Calculated properties

Compound, Symmetry, Method, Computed Eg (with SOC) [eV], lab value
intermetallic Co5Pt4, I4/mmm, DFT-r2SCAN, 0.00, -
beta-antimony(III) telluride, -, DFT-HSE06, 0.00, "Sb2Te3 (phase not stated): band gap = 0.3 eV (approximate value, p-type)"
magnesium titanium tantalum nitride Mg3Ti2TaN6, C2/m, DFT-r2SCAN, 0.00, -
intermetallic VPd4Au3, I4/mmm, DFT-r2SCAN, 0.00, -